Computed values

| Formula | Space group | Case | Method | Remark | Result |
|---|---|---|---|---|---|
| BaSrMg₂ | - | (010)-oriented film, ca. 8 Å thick, in the ordered crystal's own setting | GGA-PBE | - | cell parameter a 6.201 Å; b-axis lattice constant 13.39 Å; mean nearest-neighbour distance 3.290 Å; distance between the outermost atomic planes 6.301 Å |
| Co | - | (111)-oriented film, thickness t ≈ 8 Å | LDA | - | magnetic moment per atom 1.65 Bohr magnetons per atom |
| Ca₂Ni₆P₅ | I4/mmm, no. 139 | - | PET-OMat-S (machine-learned potential) | - | G_VRH 69.22 GPa; Young's modulus (Voigt–Reuss–Hill average) 175.7 GPa; elastic stiffness constant C11 232.4 GPa; elastic stiffness constant C12 64.55 GPa; elastic stiffness constant C13 82.22 GPa; elastic stiffness constant C33 218.8 GPa |
| Zr6CN5 | P2/m | neutral N interstitial, 24-atom cell | GGA-PBEsol | - | largest displacement magnitude among host-lattice atoms 0.209 Å |
| fluorite-type Al₂Cu (111) surface | - | 13.2 Å slab | r²SCAN | - | E_surf 1.41 J m-2 |
| AlCu | R-3m | (10-10) surface, 6.4 Å film | LDA | doubtful: it includes the strain energy of another functional's geometry | E_surf 1.17 J m-2 |
| CuPt-ordered InGaAs₂ (11-20) surface | - | 4.2 Å slab | PBE+D3 | - | electron affinity (EA) 3.69 eV |
| GeSb₂Te₄ | R3m, no. 160 | two-dimensional structure, 1-layer | rev-vdW-DF2 | - | mean nearest-neighbour distance 2.980 Å; distance between the outermost atomic planes 11.15 Å; cell parameter a 4.233 Å |
| L12 AuAg₃ (111) surface | - | 7.2 Å slab | WC | doubtful | electronic DOS in a window of about ±0.2 eV centered on the Fermi energy 0.494 states/eV per atom |
| Hf₂Te₃S₃ | - | neutral tellurium on the sulfur site (site 1 of 3) in a sheet, in-plane strain ε_xx = ε_yy = +1%, 32 atoms per cell, elemental reference states | GGA-PBEsol | - | E_f 0.54 eV |
| ScAlO₃ (001) surface | C2/m, no. 12 | 19.2 Å slab | LDA | doubtful: it includes the strain energy of another functional's geometry | E_surf 1.24 J m-2 |
| TaTi₂C₂Si | P3m1, no. 156 | gallium at the silicon position (next to 6 Ti), 25% Ga doping | r²SCAN | - | electronic DOS in a window of about ±0.4 eV centered on the Fermi energy 0.334 states/eV per atom |